Ca2Pt4InSb3 (space group P-4m2, #115) | DFT (r2SCAN) | enthalpy of formation: -0.8 eV/atom
NaNbON (space group Pbcm) | DFT (r2SCAN) | enthalpy of formation: -1.7 eV/atom
Ir3Bi2S2 (space group C2/m) | DFT (r2SCAN) | enthalpy of formation: -0.2 eV/atom
Co6Al5Ge (space group Cmmm, #65) | DFT (r2SCAN) | enthalpy of formation: -0.5 eV/atom
glaserite-type Na2BaMg(PO4)2 (space group P-3m1, #164) | DFT (r2SCAN) | enthalpy of formation: -2.8 eV/atom
RaMgSi (space group P4/nmm, #129) | DFT (r2SCAN) | enthalpy of formation: -0.4 eV/atom
Zr12Al3Sb (space group Pmmm, #47) | DFT (r2SCAN) | enthalpy of formation: -0.3 eV/atom
Pt2GeO6 (space group C2/m, #12) | r²SCAN+rVV10 | enthalpy of formation: -1.0 eV/atom
Hf2BiAs (space group P63/mmc) | DFT (r2SCAN) | enthalpy of formation: -0.7 eV/atom
Zr3FeB7 (space group Cmcm, #63) | DFT (r2SCAN) | enthalpy of formation: -0.8 eV/atom
Ta3Fe20B6 (space group Fm-3m, #225) | DFT (r2SCAN) | enthalpy of formation: -0.2 eV/atom
AsClF2 (space group Ama2, #40) | r²SCAN+rVV10 | enthalpy of formation: -1.8 eV/atom
La2Pd3AgAl4 (space group P-4m2, #115) | DFT (r2SCAN) | enthalpy of formation: -0.8 eV/atom
Ca3Au8Ga3 (space group C2/m) | DFT (r2SCAN) | enthalpy of formation: -0.6 eV/atom
TlAcFe2O6 (space group Imm2, #44) | r²SCAN+U | enthalpy of formation: -2.0 eV/atom
Fe2OsCl8 (space group P1) | r²SCAN+U+rVV10 | enthalpy of formation: -0.9 eV/atom
Ni6GaGe (space group P4/mmm, #123) | DFT (r2SCAN) | enthalpy of formation: -0.3 eV/atom
Ca2Cu3AgSn4 (space group P-4m2, #115) | DFT (r2SCAN) | enthalpy of formation: -0.3 eV/atom
ScZrGa (space group I4mm, #107) | DFT (r2SCAN) | enthalpy of formation: -0.4 eV/atom
Ba2Sr6Cu3Co5O24 (space group P2, #3) | r²SCAN+U | enthalpy of formation: -1.8 eV/atom
Ba4CaPu3O12 (space group C2/m, #12) | r²SCAN+U | enthalpy of formation: -3.3 eV/atom
Mn2Ti3Sb(PO4)6 (space group R3) | r²SCAN+U | enthalpy of formation: -2.6 eV/atom
Rb3Pa2USe6 (space group C2/m, #12) | r²SCAN+rVV10 | enthalpy of formation: -1.6 eV/atom
LaNi4Sb12 (space group Im-3, #204) | DFT (r2SCAN) | enthalpy of formation: -0.2 eV/atom
Fe2Co2Ge (space group R-3m) | DFT (r2SCAN) | enthalpy of formation: -0.1 eV/atom
Ca2InTaO6 (space group P21/c) | DFT (r2SCAN) | enthalpy of formation: -3.0 eV/atom
Tl2CuHgBr5 (space group Cmc21) | r²SCAN+rVV10 | enthalpy of formation: -0.7 eV/atom
CsNaSnF6 (space group P312, #149) | DFT (r2SCAN) | enthalpy of formation: -3.0 eV/atom
TiMn2B2 (space group I4/mmm, #139) | DFT (r2SCAN) | enthalpy of formation: -0.5 eV/atom
Hf6GeAs3P2 (space group C2/m, #12) | DFT (r2SCAN) | enthalpy of formation: -1.1 eV/atom
CaRhGa2 (space group Cmcm, #63) | DFT (r2SCAN) | enthalpy of formation: -0.7 eV/atom
Sc3NSe (space group Cmcm, #63) | DFT (r2SCAN) | enthalpy of formation: -1.6 eV/atom